Simulation summary

Formula  System  Theory  Remark  Result
α-cristobalite SiO<sub>2</sub>(101) slab bearing 4.9 single silanols (≡Si-OH) per square nanometer of surface  band of the umbrella of CH3 bonded to N (2 modes per cell) at the reacting site after the step O-H* + Mo(NtBu)2(NMe2)2 → O-Mo(NtBu)2(NMe2)* + HNMe2, in-plane cell area of 1.6 nm²  r²SCAN+rVV10  such values missed their lab check in r2SCAN+rVV10; the product may have lower forms  intensity-weighted average harmonic wavenumber 1441 cm-1; harmonic wavenumber ν̃ of the deuterated analogue (D instead of H) 1100 cm-1
amorphous InGaZnO4 (cooled at 3 K/ps)  Ga atom (neighbours O at 1.83, 1.86, 1.87 and 1.90 Å; nearest metal Zn at 3.16 Å; 2.92 Å from the defect) at interstitial H (charge +1; as a hydroxyl; nearest metals Ga at 2.4 Å, In at 2.6 Å, Zn at 2.7 Å, Zn at 2.7 Å and Ga at 2.9 Å)  r2SCAN meta-GGA  not checked against measurements; a learned potential made the glass; without the cell's charged background, about 0.2 eV higher per unit of positive charge; with the core hole its sign may differ  initial-state Ga 1s binding energy relative to the average for gallium in the defect-free film 0.08 eV; defect-induced initial-state shift in the Ga 1s binding energy of the same atom -0.57 eV
fluorine adatom on a clean iridium (111) surface  adsorbate density 0.98 nm^-2  vdW-DF2  the same calculation in r2SCAN+rVV10 missed its lab check  binding energy to the surface (negative if bound) -3.41 eV; adsorption energy E<sub>ads</sub>, with ½ E(F<sub>2</sub>) as the adsorbate reference -2.50 eV
C on O's site in a stack of amorphous SiO2 between Mo(110) electrodes with 1.8 more O per nm²  1.4 Å from the electrode's outer plane at interface 1, at a site bonded to 2 Mo + 1 Si, 8.9×10¹³ per cm²  LAK  one site in one model; includes a wider rearrangement of the stack; only its sign was checked against measurements  ΔΦ<sub>B</sub>,n (> 0 when the effective work function increases) 0.09 eV
amorphous indium gallium zinc oxide with an atomic ratio of In:Ga:Zn = 2:2:1  14 Zn atoms, quenched sample no. 2, free of defects  r²SCAN with semicore states  such values missed their lab check; a learned potential made the glass  site-averaged absolute value of C_Q for ⁶⁷Zn (all Zn sites) 20.3 MHz; mean absolute ⁶⁷Zn quadrupolar coupling constant C_Q over the 11 sites coordinated by 4 O atoms 22.1 MHz; mean absolute ⁶⁷Zn quadrupolar coupling constant C_Q over the 3 sites coordinated by 5 O atoms 13.7 MHz
H on O's site in a stack of amorphous Al2O3 between TiN(001) electrodes with 5.2 more O per nm²  1.8 Å from the electrode's outer plane at interface 1, at a site bonded to 2 Al + 1 Ti, 8.6×10¹³ per cm²  HSE06 hybrid DFT  one site in one model; not checked against measurements  formation energy at the metal gate Fermi level, chemical potentials from H<sub>2</sub> and O<sub>2</sub> molecules 4.52 eV
ruthenium (0001) bearing a complete H adlayer in the fcc positions  C atom (in C2H2F3O2; bonded to 3 F and C) of reacted CF3COOH (turned into C2H2F3O2 (with H from the slab, on Ru)), 0.99 nm⁻² coverage  RPBE ΔSCF on r²SCAN+rVV10 geometries  its lab check passed, but had no case like this; other products may be lower  C 1s core-electron binding energy (CEBE) from E<sub>F</sub> on a scale anchored to one measured line 291.73 eV
gas-phase reaction Nb(CH3)3Cl2 → Nb(CH3)2Cl2 + CH3  -  r²SCAN+rVV10//PBE0-D3(BJ)  not checked against measurements  reaction enthalpy Δ<sub>r</sub>H at T = 298 K 191.5 kJ mol⁻¹